First-principles data

| Formula | Symmetry | System | Theory | Calculated band gap [eV] |
|---|---|---|---|---|
| SrCu2SiAs | I4mm | on the lattice of SrPd2SiAs | r2SCAN+rVV10 | 0.0 |
| SrCaHf2N4 | P4mm | - | hybrid DFT (HSE06) | 2.7 |